| compound | space group | method | result |
|---|---|---|---|
| Al$_{3}$Cu$_{3}$Ir | R3m, no. 160 | r²SCAN | ρ$_{calc}$ 8.099 g/cc; average nearest-neighbor distance ⟨d$_{NN}$⟩ 2.534 Å; lattice parameter along the a axis 2.766 Å; c 43.05 Å; Ir-site bond length averaged over the 12 nearest neighbours 2.677 Å |
| Mn$_{3}$Se$_{4}$ | P6$_{3}$/m, no. 176 | GGA-PBEsol | ρ$_{calc}$ 6.062 g/cc; average nearest-neighbor distance ⟨d$_{NN}$⟩ 2.454 Å; lattice parameter along the a axis 9.272 Å; c 3.537 Å; Mn-site bond length averaged over the 6 nearest neighbours 2.478 Å |